Calculated properties

VMnCo₃Sn (C2/m) | r2SCAN | theoretical density 8.51 g/cm³ | formation energy with respect to competing phases -17 meV per atom | cohesive energy 4.38 eV atom⁻¹ | DOS at the Fermi level 0.31 per eV per atom
FrLaO₂ (R3̄m) | HSE06 | calculated electronic band gap 3.8 eV
Pb₃Ta₄O₁₃ (R3m) | HSE06 | calculated electronic band gap 4.1 eV
BaIn₄Te (Cmcm) | r2SCAN+rVV10 | enthalpy of formation -0.7 eV atom⁻¹
NaMgCoH₆ (F4̄3m) | PBEsol | calculated direct band gap 2.05 eV
CaZn (Pm3̄m) | r2SCAN | electron-phonon resistivity at 300 K 14 μΩ·cm
PrInSn₂ (P4/mmm) | PBEsol, quasi-harmonic to first order | direction-averaged linear CTE at 300 K from PBEsol 16.2 ppm/°C | mean linear CTE (300–1000 K, PBEsol) 16.6 ppm/°C | average Grüneisen parameter at 300 K (PBEsol) 1.92 | thermal pressure coefficient αK_T at 300 K (PBEsol) 3.04 MPa/K
AgBiSCl2 (Cmcm) | r2SCAN | conduction-band effective mass 0.39 mₑ